Simulation summary

Within HSE06, AgGaSe2O8 (space group C2/m) (+3.6% [001] uniaxial strain) (remark: doubtful: two programs disagree under PBEsol) is found to have a hole effective mass mh* harmonically averaged over directions of 3.528 m0.
LiBSe2 (space group I-42d) (-1.5% [001] uniaxial strain) was studied in PBEsol, where its hole effective mass mh* harmonically averaged over directions equals 0.361 m0, its median energy of optical transitions equals 5.756 eV, its total energy per atom referenced to zero strain equals 0.469 meV atom⁻¹ and its uniaxial stress σ (positive in tension) equals -0.461 GPa.
Within PBEsol, Cd3HgSeS3 (space group P1) is found to have a hole effective mass mh* harmonically averaged over directions of 0.129 m0 and a total-energy difference E − E(ordered Amm2) of 1.924 meV atom⁻¹.
Within PBEsol, Cd2SiTe4 (space group I-42m) (remark: doubtful) is found to have a hole effective mass mh* harmonically averaged over directions of 0.505 m0.
Within PBEsol+U, delta-vanadium oxyphosphate (+2% [001] uniaxial strain) is found to have a hole effective mass mh* harmonically averaged over directions of 4.791 m0.
BaSrRhH5 (space group Imm2) (+2.4% uniaxial strain along [100]) was studied in MS2, where its hole effective mass mh* harmonically averaged over directions equals 1.789 m0, its total energy per atom referenced to zero strain equals 1.044 meV atom⁻¹ and its uniaxial stress σ (positive in tension) equals 1.144 GPa.
Within r2SCAN, Rb2LiAsF6 (space group Fm-3m) (-3.6% [001] uniaxial strain) is found to have a hole effective mass mh* harmonically averaged over directions of 2.322 m0, a total energy per atom referenced to zero strain of 2.557 meV atom⁻¹ and a uniaxial stress σ (positive in tension) of -1.657 GPa.
lead zinc oxide (PbZn2O3) (space group Immm) was studied in LDA (remark: doubtful), where its hole effective mass mh* harmonically averaged over directions equals 0.913 m0.
Within optPBE-vdW, C2H6O6 (space group P2_1/c) (1.5 GPa) (remark: doubtful) is found to have a hole effective mass mh* harmonically averaged over directions of 1.680 m0.
LaAgOSe (space group P4/nmm) was studied in PBEsol+SOC, where its hole effective mass mh* harmonically averaged over directions equals 0.389 m0.
RbB3S5 (space group P1) (in the unit cell of KB3S5) was studied in r2SCAN (remark: doubtful), where its hole effective mass mh* harmonically averaged over directions equals 2.571 m0.
LuSiO (space group R-3m) was studied in MS1, where its hole effective mass mh* harmonically averaged over directions equals 0.655 m0 and its median energy of optical transitions equals 4.476 eV.
Within TASK, wurtzite gallium(III) arsenide is found to have a hole effective mass mh* harmonically averaged over directions of 0.184 m0. Experimentally, GaAs (F-43m) has a hole mass of 0.45 m_e (300 K).
Within vdW-DF2, C20H16Br2 (space group P-1) is found to have a hole effective mass mh* harmonically averaged over directions of 4.792 m0.
ZrGeO4 (space group C2/m) was studied in r2SCAN, where its hole effective mass mh* harmonically averaged over directions equals 2.457 m0 and its median energy of optical transitions equals 9.361 eV.
Within r2SCAN, rubidium lithium copper phosphide (RbLiCuP) (space group P2_1/m) is found to have a hole effective mass mh* harmonically averaged over directions of 0.297 m0.